Computed values

| Formula | Space group | Case | Method | Atomic RMSD from ideal lattice sites [Å] | Largest principal lattice strain in any cell vs. the perfect crystal at the same volume (±2 points) [%] |
|---|---|---|---|---|---|
| Ir | #225 | Mg randomly substituted for Ir, 5.8 defects per 100 lattice sites | PBEsol | 0.02 | 0.1 |
| Cu | #225 | Ag randomly substituted for Cu, 25.0 defects per 100 lattice sites | PBEsol | 0.12 | 2.2 |